Crystal & System & Functional & Remark & Change in adsorption energy from the clean surface (positive if weaker) [eV] \\
\hline
atomic O adsorbed on Mo(110) precovered with 6.8 O per nm² & 1.75 nm² cell & r2SCAN+rVV10//rev-vdW-DF2 & the same calculation in rev-vdW-DF2 missed its lab check on clean surfaces; the clean surface's cell may differ in width & 0.38 \\
O/Ru(0001) (EtCp precoverage 1.3 nm⁻²) & surface cell area 1.59 nm² & RPBE//rev-vdW-DF2 & the same calculation in rev-vdW-DF2 missed its lab check on clean surfaces; the clean surface's cell may differ in width & -0.01 \\
Ni(CO)$_{4}$/NiSi(111) adsorption system (Ni/Si-terminated, precovered with 2.6 Si atoms nm⁻²) & surface cell area 1.16 nm² & RPBE//rev-vdW-DF2 & the same calculation in rev-vdW-DF2 missed its lab check on clean surfaces; an adsorbed state may be short-lived; it binds differently on the clean surface & -0.30 \\
CO$_{2}$ adsorbed on the Rh(211) surface precovered with 15.0 × 10^14 O atoms/cm² & surface cell area 1.07 nm² & rev-vdW-DF2 & this method missed its lab check on clean surfaces; the surface itself rearranges; the search may have missed a lower arrangement of the layer; it binds differently on the clean surface & 0.46 \\
HCl adsorbed on the Ir(111) surface precovered with 7.8 × 10^14 Cl atoms/cm² & surface cell area 1.03 nm² & rev-vdW-DF2 & this method missed its lab check on clean surfaces; the search may have missed a lower arrangement of the layer; it binds differently on the clean surface & 0.05 \\
Al(dmap)(CH3) adsorbed on Al-terminated θ-CuAl2(001) precovered with 10.9 O per nm² & 1.83 nm² cell, dmap: 1-dimethylamino-2-propoxide & r2SCAN+rVV10//rev-vdW-DF2 & the same calculation in rev-vdW-DF2 missed its lab check on clean surfaces; the surface itself rearranges; the layer rearranges into a lower form than its reference; the clean surface's cell may differ in width & -1.39 \\